Simulation summary

NbWVTiO<sub>8</sub> (space group Pmmm, No. 47); PBEsol; density of states within about 0.4 eV of the Fermi level 0.521 states/eV per atom; spin polarisation near the Fermi level 36.70 %